Simulation summary

GGA-PBE run on Ag [Fm-3m, #225], (110)-oriented surface, 5.7-Å-thick slab (remark: doubtful) finished: density of states N(E) averaged over approximately E_F ± 0.2 eV = 0.306 states/eV per atom